a-InGaZnO$_{4}$ (low density, 5.53 g/cc), Ga atom (bonded to 4 O at 1.80 to 1.88 Å), defect-free quenched configuration #1; r2SCAN (remark: such values missed their lab check; a learned potential made the glass); ⁷¹Ga QCC (C_Q) -10.4 MHz; quadrupole asymmetry parameter η 0.54